We ran PBEsol on a (210)-oriented surface of cubic OsAl [Pm-3m, #221] and found that its surface energy is 2.91 J/m². We ran r2SCAN on a (10-2)-oriented surface of monoclinic SnS2O6F2 [P2_1/c, #14] and found that its surface energy is 0.12 J/m². When a (001)-oriented surface of orthorhombic YSbTe [Pnma, #62] is calculated with r²SCAN+rVV10, the surface energy is 0.82 J/m². We ran r2SCAN on a (221)-oriented surface of AuCu3-type ScIn3 [Pm-3m, #221] and found that its surface energy is 0.76 J/m². When the (211) surface of inverse spinel Zn2SnO4 [Imma] is calculated with r2SCAN, the surface energy is 1.25 J/m². We ran r2SCAN on a (001)-oriented surface of orthorhombic Hf(CN2)2 (hafnium carbodiimide) [Pbcn, #60] and found that its surface energy is 0.53 J/m². We ran r²SCAN+rVV10 on a (001)-oriented surface of triclinic LaB2O4Cl [P-1, #2] and found that its surface energy is 0.42 J/m². We ran r²SCAN+rVV10 on the (100) surface of PbLa2Se4 [I-42d] (remark: may be polar) and found that its surface energy is 0.80 J/m². When a (311)-oriented surface of cubic HgIn2O4 [Fd-3m, #227] is calculated with r2SCAN (remark: may be polar), the surface energy is 1.16 J/m². We ran r2SCAN on a (10-13)-oriented surface of trigonal Pr2N [P-3m1, #164] (remark: perhaps lowered by a distortion) and found that its surface energy is 0.95 J/m². We ran r2SCAN on the (10-14) surface of Au5Sn4Sb [R-3m] and found that its surface energy is 0.61 J/m². When the (0001) surface of Lu5In3 [P63/mcm] is calculated with r2SCAN, the surface energy is 1.13 J/m². When a (20-3)-oriented surface of monoclinic Y6CN2 [C2/m, #12] is calculated with r²SCAN+rVV10, the surface energy is 1.30 J/m². When a (21-30)-oriented surface of wurtzite zinc(II) oxide [P6_3mc, #186] is calculated with r2SCAN, the surface energy is 1.17 J/m². We ran r2SCAN on a (001)-oriented surface of monoclinic RbAlP [C2/m, #12] and found that its surface energy is 0.18 J/m². When a (10-11)-oriented surface of rhombohedral PbSnO3 (lead metastannate) [R-3, #148] is calculated with r²SCAN+rVV10 (remark: may be polar), the surface energy is 0.20 J/m². When a (001)-oriented surface of monoclinic Sr3AgZn [P2_1/m, #11] is calculated with PBEsol, the surface energy is 0.48 J/m². We ran r2SCAN on the (100) surface of Zn4Si2O7(OH)2·H2O [Imm2] and found that its surface energy is 0.74 J/m². We ran r2SCAN on a (110)-oriented surface of monoclinic Na3BP2 [P2_1/c, #14] and found that its surface energy is 0.30 J/m². We ran PBEsol on a (10-10)-oriented surface of hexagonal SrPd6Sn4 [P-6m2, #187] (remark: perhaps lowered by a distortion) and found that its surface energy is 1.09 J/m². When a (110)-oriented surface of orthorhombic BaSi6N8 [Imm2, #44] is calculated with r2SCAN (remark: may be polar), the surface energy is 2.51 J/m². We ran r2SCAN on a (10-17)-oriented surface of rhombohedral Hf2NbC [R-3m, #166] (remark: perhaps lowered by a distortion) and found that its surface energy is 1.76 J/m². When a (11-20)-oriented surface of CuPt-ordered In0.5Ga0.5P is calculated with r²SCAN+rVV10, the surface energy is 0.85 J/m². When a (110)-oriented surface of cubic NiCr2Te4 [Fd-3m, #227] is calculated with r2SCAN, the surface energy is 0.61 J/m². We ran r2SCAN on a (011)-oriented surface of orthorhombic Sr2Ni5Zn5 [Pmmm, #47] (no spin) and found that its surface energy is 1.19 J/m². When a (001)-oriented surface of tetragonal NiHf2N2 [I4/mmm, #139] (no spin) is calculated with r2SCAN, the surface energy is 1.51 J/m². We ran r²SCAN+rVV10 on a (100)-oriented surface of monoclinic AgC2O2 [P2_1/c, #14] and found that its surface energy is 0.33 J/m². We ran r2SCAN on the (0001) surface of BiRu2O6 [P-31m] (remark: may be polar) and found that its surface energy is 0.89 J/m². We ran r2SCAN on a (130)-oriented surface of beta-molybdenum monoboride [Cmcm, #63] and found that its surface energy is 2.77 J/m². When a (11-20)-oriented surface of rhombohedral Tm3MgIr4 [R-3m, #166] is calculated with r2SCAN, the surface energy is 1.83 J/m². When a (011)-oriented surface of orthorhombic PdIn6Sn2 [Amm2, #38] is calculated with r²SCAN+rVV10, the surface energy is 0.67 J/m². We ran r²SCAN+rVV10 on the (010) surface of Cd2ZnTe3 [Imm2] and found that its surface energy is 0.38 J/m².